Computed values

RPBE//rev-vdW-DF2 run on an adlayer of atomic C on Al-terminated D023-ZrAl3(110), 1.47 nm² cell (remark: not checked against measurements; the surface itself rearranges; at best metastable in rev-vdW-DF2; lies above a mixture of thinner and denser layers in rev-vdW-DF2; may be far too high, as forms that rebuild the surface were set aside) finished: mean energy of formation per adsorbate from CH4(g) and H2(g) at 8.2 per nm² = 2.30 eV